formula, system, functional, Δr_max (host atoms) [angstrom], host deformation energy [eV]
the transition state for diffusion of N into the Ru(10-11) surface, "1.5 N atoms/nm², between its most stable site on the surface and that up to 2.15 Å deep", rev-vdW-DF2, 0.95, 2.17